GGA-PBE gives ordered ZnS0.5Se0.5 (#115) (remark: doubtful: it includes the strain energy of another functional's geometry) an energy of formation of -0.75 eV per atom.